First-principles data

Compound, Symmetry, System, Functional, Remark, Result
Bi2Ba2O2Se3, #12, -, PBEsol, doubtful, hole effective mass (harmonic mean over directions) 0.557 m0
nickel boride (Ni2B), #140, -2.4% uniaxial strain along [001], HSE06, -, density of states N(E) averaged over approximately EF ± 0.2 eV 0.393 states/eV per atom; strain energy 4.631 meV atom⁻¹; longitudinal stress in uniaxial tension (+) or compression (−) -6.797 GPa
AlB2P2As, #119, -1% biaxial strain in the (001) plane, evGW0@r2SCAN, -, theoretical band gap 1.3 eV
ordered SrGa1.5Al0.5, #187, -, HISS, -, theoretical band gap 0.0 eV